First-principles data

monoclinic HfO₂ (space group P2₁/c), Sr_Hf-W_Hf associate, charge +1, spin 1/2, about C1 symmetry, nucleus: Hf with 7 O at 2.01 to 2.49 Å, 2.03 Å from the atom with the most spin | HSE (remark: this charge is never the stable one; the isotropic part lacks core polarization) | ¹⁷⁷Hf principal hyperfine coupling constant (smallest in magnitude) -22.1 MHz | ¹⁷⁷Hf principal hyperfine coupling constant (middle by magnitude) -22.8 MHz | largest-magnitude principal value of the ¹⁷⁷Hf hyperfine tensor -25.1 MHz